Simulation summary

We ran HISS on the (0 0 1) facet of RbSrCl3 (rubidium strontium chloride) (#62) (7.6 Å film) and found that its valence band maximum below the vacuum level is 8.11 eV. When TaNb2Si2 (tantalum niobium silicide) (#127) is calculated with HSE06 hybrid DFT, the computed bandgap is 0.00 eV. When As substituting for Ge (AsGe) in SiGe (#58) (1 in 16) is calculated with PET-OMAD-S (machine-learned potential), the substitution energy is 0.39 eV. We ran HSE06 hybrid DFT on the (010) surface of La2ZnSi (P21/m) (6.2 Å film) and found that its E_vac − E_F is 2.89 eV. When Hf2FeIr2CuGa2 (#115) is calculated with MACE-MPA-0 (machine-learned potential), the elastic constant C44 is 67.67 GPa and the ν_VRH is 0.383. We ran HSE06 hybrid DFT on Br substituting for S (BrS) (site 5 of 5) in Cd4Zn4S5Te3 (#156) (1 in 15) and found that its computed largest eigenvalue gap in the neighborhood of the Fermi level is 0.268 eV and its computed energy of the lowest unoccupied state relative to the highest occupied state is 0.000 eV. When the (0 0 1) facet of Ti-Mo compound Ti5Mo (#2) (19.8 Å film) is calculated with r2SCAN meta-GGA, the E_vac − E_F is 4.29 eV. We ran r2SCAN meta-GGA on neutral interstitial O (O_i) in Ag14SnGe (silver tin germanide) (#38) (32-atom cell) and found that its displacement d_max of the most displaced host atom is 0.624 Å. We ran r2SCAN+SOC on the (0 0 1) facet of TiNb2Si6 (titanium niobium silicide) (#21) (19.7 Å film) and found that its E_vac − E_F is 3.99 eV. We ran DFT-LDA on a (0001) thin film of V (about 11 Å thick, with Nb for the outermost V) and found that its E_vac − E_F is 3.65 eV. We ran r2SCAN meta-GGA on Ge substituting for Al in CuAlTe2 (I-42d) (1 in 8) and found that its substitution energy is 1.80 eV. We ran DFT (PBEsol) on Fe2RuSn3 (Imma) and found that its magnetic moment is 0.65 Bohr magnetons per atom. When a neutral Zn vacancy (VZn) in W-Ru-Zn compound WRu2Zn (#225) (32-atom cell) is calculated with HSE12s, the DOS near E_F (about ±0.4 eV) is 0.223 states/eV per atom. We ran vdW-DF-C09 on TaNiAl2 (P4/mmm) (remark: doubtful: it includes the strain energy of another functional's geometry) and found that its formation energy is -0.43 eV/atom. We ran SCAN+rVV10 on a neutral Pb vacancy (VPb) (site 1 of 7) in Pb7SSe2Te4 (#1) (28-atom cell, from the pure elements) (remark: doubtful: it includes the strain energy of another functional's geometry) and found that its formation enthalpy is 1.86 eV. We ran DFT (PBEsol) on neutral La on the Cu site (LaCu) in La-Cu compound La3Cu (#44) (36-atom cell, La-rich) and found that its formation enthalpy is 0.59 eV. We ran DFT (PBEsol) on Ni substituting for Nb (NiNb) in A15 Nb3Ge (1 in 24) and found that its substitution energy is -0.04 eV. We ran r2SCAN meta-GGA on TaNb3C2 (tantalum niobium carbide) (#26) and found that its calculated density is 9.557 g/cc, its average nearest-neighbor distance is 2.176 Å, its unit-cell parameter a is 3.088 Å, its lattice parameter b is 4.967 Å, its unit-cell edge length c is 10.96 Å and its average distance from Nb to its 3 nearest neighbors is 2.194 Å. When the (10-10) facet of Cr-Rh compound CrRh5 (#189) (12.0 Å film) is calculated with r2SCAN meta-GGA, the surface energy per unit area is 2.86 J m-2. When BSe (#164) is calculated with r2SCAN+D4, the volume per atom is 16.5 Å^3/atom. When the (0 0 1) facet of NaGaAs (sodium gallium arsenide) (#12) (21.3 Å film) is calculated with PET-OMAD-S (machine-learned potential), the surface energy per unit area is 0.20 J m-2. When Pb2CN2Cl2 (C2/m) is calculated with DFT (PBEsol), the compression modulus is 42 GPa. We ran HSE06 hybrid DFT on LaYSi2 (Amm2) and found that its computed bandgap is 0.00 eV. We ran vdW-DF3-opt1 on a neutral S vacancy (VS) (site 5 of 5) in Cd6HgS5Se2 (#160) (42-atom cell, from the pure elements) (remark: doubtful: it includes the strain energy of another functional's geometry) and found that its formation enthalpy is 2.87 eV.